When Zn4BeO5 [I-4, tetragonal] (bands: hse06, direction: fastest, kelvin: 600, field: 100, length: 50) is calculated with ensemble Monte Carlo (on r²SCAN's valleys corrected by HSE06), the drift velocity of electrons at 100 kV/cm and 600 K is 0.69 10⁷ cm/s, the mean energy of electrons at 100 kV/cm and 600 K is 0.092 eV, the mean velocity of electrons over their first 50 nm at 100 kV/cm and 600 K is 0.66 10⁷ cm/s and the electron mobility along the field by Monte Carlo at 600 K is 78 cm²/(V s).